First-principles data

amorphous InGa₃Zn₂O₈ with an amorphous Al₂O₃ overlayer, O atom (bonded to 4 Al at 1.80 to 2.07 Å; 4.6 Å into the amorphous Al2O3 from the interface) in a stack by r2SCAN ΔSCF on HSE06 geometries (remark: atoms' shifts narrowly missed their lab check; one small model of the interface) → O 1s binding energy shift relative to the average inside the amorphous Al₂O₃ 0.44 eV